ωB97X-D3(BJ) run on the gas-phase protolysis IrCl(CO)3 + CH3CH(CH3)OH → Ir(CH3CH(CH3)O)(CO)3 + HCl finished: Ir-O bond length in the first product (bond formed by the reaction) = 1.97 angstrom, MBO of the newly formed Ir–O bond in product 1 = 0.71, Hirshfeld charge of Ir in the first product = 0.04 e, distance between the newly bonded H and Cl atoms in the second product = 1.28 angstrom, MBO(H–Cl) for the new bond in the second product = 0.99